First-principles data

| Formula | Case | Method | Mean Hg-I bond length [Å] | Intermolecular d_min(I···I) [Å] | min. intermol. Hg-I dist. [Å] |
|---|---|---|---|---|---|
| solid HgI2 | molecular crystal, space group Cmc21, 2 formula units per primitive cell | rev-vdW-DF2 | 2.702 | 3.86 | 3.43 |